compound  space group  method  result
wurtzite AlAs  P63mc  PET-MAD-S 1.6 (machine-learned potential)  total energy per atom referenced to the zinc-blende (B3) structure 8.41 meV per atom
AgNa2Au  #119  PBEsol  mass per unit volume 7.390 g cm⁻³; average nearest-neighbour interatomic distance 2.947 Å; avg. distance from Ag to its 12 NNs 3.098 Å; avg. distance from Na to its 12 NNs 3.098 Å
InGaAs2  P3m1  AM05  formation energy from the elements -0.23 eV atom⁻¹
Li3TaTe4  P-43m  HSE06  formation energy from the elements -0.79 eV atom⁻¹